A surface Mo atom (bonded to 10 Mo, and to Cl and Si of the adsorbate; 0.2 Å above the adsorbate-free surface's top heavy atom; one of 2 alike) beside reacted Si(nPr)Cl3 (split into C3H7Si (on Mo) and 3 × Cl (on Mo)) on clean (110) surface of molybdenum (adsorbed at a surface density of 0.89 × 10¹⁴ per cm²) was studied in PBEsol ΔSCF on r2SCAN+rVV10 geometries (remark: its lab check passed, but had no case like this; other products may be lower), where its Mo 3d5/2 XPS peak position on a Fermi-referenced binding-energy scale calibrated with one measured line equals 227.83 eV and its Mo 3d5/2 CLS relative to the substrate component equals -0.07 eV.